{"compound": "rhombohedral BaTiO3", "space_group": "R3m", "system": "+1.5% uniaxial strain along [11-20]", "method": "PBEsol", "strain energy per atom [meV/atom]": 1.220, "longitudinal stress in uniaxial tension (+) or compression (−) [GPa]": 2.458}
{"compound": "La2CaTe3", "space_group": "P-3m1", "system": "+3.6% shear strain between [0001] and [1-100]", "method": "PET-OMat-S (machine-learned potential)", "strain energy per atom [meV/atom]": 5.339, "shear stress τ [GPa]": 1.420}
{"compound": "CuLaO3", "space_group": "R-3c", "system": "-2.4% uniaxial strain along [0001]", "method": "PET-OMat-S (machine-learned potential)", "strain energy per atom [meV/atom]": 4.180, "longitudinal stress in uniaxial tension (+) or compression (−) [GPa]": -4.773}
{"compound": "cubic barium disilicide", "system": "+2.4% biaxial strain in the (001) plane", "method": "SOGGA", "strain energy per atom [meV/atom]": 7.903, "mean in-plane stress (negative in compression) [GPa]": 2.187}
{"compound": "CaC2-type barium peroxide", "system": "-0.75% uniaxial strain along [110]", "method": "r²SCAN+D4", "strain energy per atom [meV/atom]": 0.541, "longitudinal stress in uniaxial tension (+) or compression (−) [GPa]": -1.103}
{"compound": "anatase hafnium oxide", "system": "-1% uniaxial strain along [001]", "method": "PBEsol", "strain energy per atom [meV/atom]": 0.708, "longitudinal stress in uniaxial tension (+) or compression (−) [GPa]": -1.463}
{"compound": "BiFrBr6", "space_group": "R-3", "system": "+1.5% biaxial strain in the (11-20) plane", "method": "PET-MAD-S 1.6 (machine-learned potential)", "strain energy per atom [meV/atom]": 0.570, "mean in-plane stress (negative in compression) [GPa]": 0.106}
{"compound": "LaLu3O6", "space_group": "Pmn21", "system": "+2% biaxial strain in the (100) plane", "method": "r²SCAN", "strain energy per atom [meV/atom]": 9.097, "mean in-plane stress (negative in compression) [GPa]": 5.516}
{"compound": "CdSnTe2", "space_group": "P3m1", "system": "-1.5% biaxial strain in the (0001) plane", "method": "rVV10", "strain energy per atom [meV/atom]": 2.613, "mean in-plane stress (negative in compression) [GPa]": -0.745}
{"compound": "ordered Hg0.75Zn0.25S0.5Te0.5", "space_group": "Pmm2", "system": "+2.4% biaxial strain in the (001) plane", "method": "r²SCAN", "strain energy per atom [meV/atom]": 4.593, "mean in-plane stress (negative in compression) [GPa]": 1.052}
{"compound": "Sn2CaS3", "space_group": "I4/mmm", "system": "+1.5% uniaxial strain along [100], other dimensions held", "method": "HSE06", "strain energy per atom [meV/atom]": 1.766, "longitudinal stress in uniaxial tension (+) or compression (−) [GPa]": 1.531}
{"compound": "silicon carbide (SiC)", "space_group": "Imm2", "system": "-1.6% biaxial strain in the (100) plane", "method": "Tersoff (force field)", "remark": "doubtful: it relaxed to a cell whose proportions differ from the given one's by over 8%", "strain energy per atom [meV/atom]": 12.75, "mean in-plane stress (negative in compression) [GPa]": -12.30}
{"compound": "lithium peroxide (LiO)", "space_group": "P42/mnm", "system": "+0.8% uniaxial strain along [100]", "method": "AM05", "strain energy per atom [meV/atom]": -0.094, "longitudinal stress in uniaxial tension (+) or compression (−) [GPa]": -0.330}
{"compound": "B1 zinc oxide", "system": "-1% uniaxial strain along [001]", "method": "r²SCAN", "strain energy per atom [meV/atom]": 0.445, "longitudinal stress in uniaxial tension (+) or compression (−) [GPa]": -1.481}
{"compound": "ordered K2Si0.5Ge0.5P2", "space_group": "I222", "system": "+2% uniaxial strain along [001], other dimensions held", "method": "PET-MAD-S 1.6+D3(BJ) (machine-learned potential)", "strain energy per atom [meV/atom]": 1.837, "longitudinal stress in uniaxial tension (+) or compression (−) [GPa]": 1.024}
{"compound": "NiCoLaAs2", "space_group": "I-4m2", "system": "-2% uniaxial strain along [001]", "method": "HSE06", "remark": "doubtful", "strain energy per atom [meV/atom]": 1.593, "longitudinal stress in uniaxial tension (+) or compression (−) [GPa]": -1.187}
{"compound": "Pb3SnIr2", "space_group": "Pn-3m", "system": "+4.5% shear strain between [001] and [110]", "method": "PET-OMAD-S+D3(BJ) (machine-learned potential)", "strain energy per atom [meV/atom]": 2.699, "shear stress τ [GPa]": 0.856}
{"compound": "Al2GaB2N5", "space_group": "Cm", "system": "+5.4% shear strain between [001] and [010]", "method": "PET-MAD-S 1.6 (machine-learned potential)", "strain energy per atom [meV/atom]": 13.75, "shear stress τ [GPa]": 9.294}
{"compound": "Zn2SnSiN4", "space_group": "I-4", "system": "+2% biaxial strain in the (001) plane, other dimensions held", "method": "PBEsol", "strain energy per atom [meV/atom]": 10.57, "mean in-plane stress (negative in compression) [GPa]": 6.924}
{"compound": "CaSnS2", "space_group": "P4/mmm", "system": "-1.5% biaxial strain in the (001) plane", "method": "HSE06", "strain energy per atom [meV/atom]": 5.554, "mean in-plane stress (negative in compression) [GPa]": -2.496}
{"compound": "B2 PdCu", "space_group": "Pm-3m", "system": "-1.5% biaxial strain in the (111) plane, other dimensions held", "method": "PET-OMAD-S (machine-learned potential)", "strain energy per atom [meV/atom]": 7.804, "mean in-plane stress (negative in compression) [GPa]": -6.707}
{"compound": "CuNaC2", "space_group": "P4/mmm", "system": "+1% uniaxial strain along [100], other dimensions held", "method": "r²SCAN+D4", "strain energy per atom [meV/atom]": 0.245, "longitudinal stress in uniaxial tension (+) or compression (−) [GPa]": 0.462}
{"compound": "copper(I) tetracyanoborate (CuBC4N4)", "space_group": "P-43m", "system": "-2.4% biaxial strain in the (001) plane", "method": "PBEsol", "strain energy per atom [meV/atom]": 1.484, "mean in-plane stress (negative in compression) [GPa]": -0.624}
{"compound": "mercuric oxide (HgO)", "space_group": "P3221", "system": "+4.5% biaxial strain in the (11-20) plane", "method": "BLYP+D3", "strain energy per atom [meV/atom]": 24.20, "mean in-plane stress (negative in compression) [GPa]": 5.239}